Computed values

Task: estimate the HSE06 result for a neutral vacant Ag site (Va_Ag) (site 2 of 2) in LiAg₃I₄ [No. 121] (supercell of 32 atoms).
Answer: computed widest DOS gap near the Fermi level EF 3.183 eV and computed E_gap (HOMO-LUMO) 0.000 eV

Q: What does PBEsol give for Cd incorporated on the Tl sublattice (Cd_Tl) in ordered TlTe₀.₅S₁.₅ [No. 62] (1 in every 8 substituted)?
A: The length of lattice vector a is 8.028 angstrom, the b-axis length is 12.84 angstrom, the lattice parameter c is 6.021 angstrom, the mean dopant–neighbour distance over the 6 closest atoms is 2.887 angstrom and the volume change per atom is -0.464 %.

Task: estimate the rMGGAC result for Cd₂ZnO₃ [No. 44].
Answer: computed widest DOS gap near the Fermi level EF 0.395 eV and computed E_gap (HOMO-LUMO) 0.395 eV

Task: estimate the vdW-DF2 result for Ga4Si2SeS [I-4].
Answer: ΔHf -0.31 eV/atom

Task: estimate the optPBE-vdW result for Mg incorporated on the Ti sublattice (Mg_Ti) (next to 1 Ti, 12 V and 3 Zr) in ordered Zr₀.₂₅Ti₀.₇₅V₂ [No. 156] (1 in every 9 substituted).
Answer: electronic density of states near the Fermi level (within about 0.4 eV) 1.561 states/eV per atom

Q: What does TM give for S incorporated on the P sublattice (S_P) (site 2 of 2) in In₃Al₄P₂As₅ [No. 1] (1 in every 4 substituted)?
A: The computed widest DOS gap near the Fermi level EF is 1.258 eV and the computed E_gap (HOMO-LUMO) is 0.000 eV.

Q: What does r2SCAN+SOC give for AgCuTl₂Cl₆(1 0 0) [No. 139] (13.7-Å-thick slab) (remark: doubtful: it includes the strain energy of another functional's geometry)?
A: The specific surface energy is 0.24 J m-2.

Q: What does r2SCAN give for Ca substituting for Y in YAg2Si2 [I4/mmm] (1 in 5)?
A: The length of lattice vector a is 4.147 angstrom, the lattice parameter c is 10.76 angstrom, the mean dopant–neighbour distance over the 16 closest atoms is 3.277 angstrom and the volume change per atom is 0.656 %.